First-principles data

| crystal | space group | case | theory | remark | result |
|---|---|---|---|---|---|
| Ca3PtGa3Sn2(10-10) surface | P-62m | 12.5 Å thick film | HSE06 | - | DOS within ~0.2 eV of EF 0.380 states/eV per atom |
| alpha-Sr2VO4 | I4/mmm | (100) surface, 3.8 Å film | vdW-DF | - | DOS within ~0.2 eV of EF 0.402 states/eV per atom; spin polarisation near the Fermi level 99.99 %; highest spin moment of any atom 0.900 Bohr magnetons |
| Sc2TiRu3Si3(010) surface | Amm2 | 17.4 Å thick film | r2SCAN+rVV10 | - | DOS within ~0.2 eV of EF 0.478 states/eV per atom |
| LaPdGa4(110) surface | Cmcm | 12.5 Å thick film | PBEsol | doubtful | DOS within ~0.2 eV of EF 0.390 states/eV per atom |
| CoNi | - | film with its surfaces parallel to the (001) planes, ~8 Å thick ({10-11} of the parent hexagonal lattice), outermost Co replaced by Fe | vdW-DF | - | DOS within ~0.2 eV of EF 1.228 states/eV per atom; spin polarisation near the Fermi level -74.42 %; highest spin moment of any atom 2.819 Bohr magnetons |
| NbRuP(010) surface | Pnma | 5.6 Å thick film | HSE06 | - | DOS within ~0.2 eV of EF 0.373 states/eV per atom |
| Sr2MgAu | - | film with its surfaces parallel to the (110) planes, thickness: approx. 8 Å, indexing: ordered cell, substitution: Cu for outermost Au | r2SCAN | doubtful | DOS within ~0.2 eV of EF 0.895 states/eV per atom |
| Rh2Co | - | film with its surfaces parallel to the (0001) planes, roughly 13 Å in thickness, a {111} face of the cubic parent, outermost rhodium substituted with iridium | HSE12s | - | DOS within ~0.2 eV of EF 0.517 states/eV per atom; spin polarisation near the Fermi level -51.63 %; highest spin moment of any atom 2.434 Bohr magnetons |
| HfWO4 | - | film with its surfaces parallel to the (100) planes, thickness ≈ 10 Å, indexed as {110} in the underlying tetragonal cell, Se substituted for the outermost O | PBEsol | - | DOS within ~0.2 eV of EF 0.489 states/eV per atom |
| TaNb6 | I4/mmm | - | PBEsol | - | DOS within ~0.2 eV of EF 1.490 states/eV per atom; arithmetic mean of the Voigt and Reuss shear moduli 34.34 GPa; Young's modulus (Voigt–Reuss–Hill average) 97.04 GPa; single-crystal elastic constant C11 268.7 GPa; single-crystal elastic constant C12 147.0 GPa; single-crystal elastic constant C13 141.8 GPa |
| Sc2HfIn3(110) surface | P4/mmm | 6.7 Å thick film | r2SCAN | - | DOS within ~0.2 eV of EF 0.969 states/eV per atom |
| MnCo2(001) surface | Cmcm | 5.8 Å thick film | PBEsol | doubtful | DOS within ~0.2 eV of EF 1.494 states/eV per atom; spin polarisation near the Fermi level -14.71 %; highest spin moment of any atom 2.106 Bohr magnetons |
| CaNbB4 | P6/mmm | (11-20) surface, 6.2 Å film | LDA | - | DOS within ~0.2 eV of EF 0.578 states/eV per atom |
| SrNi2In2 | C2/m | (001) surface, 9.6 Å film | r2SCAN-L | doubtful | DOS within ~0.2 eV of EF 0.773 states/eV per atom |
| Zr8Au(110) surface | I4/mmm | 13.5 Å thick film | r2SCAN | - | DOS within ~0.2 eV of EF 1.445 states/eV per atom |
| Ti2AgCu3(11-20) surface | P3m1 | 8.1 Å thick film | PBEsol | - | DOS within ~0.2 eV of EF 0.872 states/eV per atom |